Computed values

Calculations on BiZnCl4 [P4/nnc] with r2SCAN yield a shear modulus of 6 GPa and a tensile modulus of 15 GPa.